First-principles data

Compound & Functional & Nearest-neighbor Ir distance at the lowest-energy site [Å] & Adatom z coordinate at its ground-state site, with the clean surface's topmost atom at z = 0 [Å] & net Bader charge at the lowest-energy adsorption site [e] & Adatom spin moment magnitude (Hirshfeld) at the preferred adsorption site [μB] \\
\hline
Mn/Ir(100) (single adatom) & r2SCAN+rVV10 & 2.60 & 1.77 & 0.86 & 4.41 \\